Calculated properties

## HfAuAl (F-43m)
GGA-PBEsol results
electron effective mass: 0.31 m_e

## Mo2SSe3, 2D form, biaxial strain ε∥ = +1.5%
r²SCAN results
theoretical smallest direct gap: 1.431 eV